Calculated properties

Compound  Case  Theory  Remark  Quadrupole coupling C_Q of ¹⁷O [MHz]
amorphous InGaZnO4 with a low mass density of 5.24 g cm⁻³  O atom (bonded to 1 In, 1 Ga and 1 Zn; 3.97 Å from the defect) at an O vacancy holding one H (charge -1; as H on metal; the missing O was bonded to 2 Ga and 1 Zn; nearest metals Ga at 2.0 Å, Ga at 2.2 Å, In at 2.6 Å, Zn at 2.6 Å and Ga at 3.3 Å)  HSE06 on r²SCAN geometries  such values missed their lab check; a learned potential made the glass; it may ionize in a larger cell; metals trap two of the electrons, and in HSE06 such forms are almost never as stable as charge +1  5.06